- Pt(111) with one fcc-bound O atom per four top-layer Pt atoms (2×2 periodicity), surface Pt atom (bonded to 9 Pt, and to C of the adsorbate; 1.0 Å below the adsorbate-free surface's top heavy atom; one of 2 alike) beside the adsorbed product of the step Ru(dmbd)(CO)3 → C9H9O3Ru* + H* (Ru(dmbd)(CO)3 dissociates at a C-H bond of one of the diene's methyls; dmbd = 2,3-dimethylbutadiene), surface concentration Γ = 0.94 nm⁻²: r2SCAN+rVV10 (remark: the program warned about the relaxation's electronic state; the product may have lower forms) minimum Pt–Pt bond length 2.78 Å, maximum Pt–Pt bond length 2.96 Å, interatomic distance of the Pt-C bond (substrate to adsorbate) 2.02 Å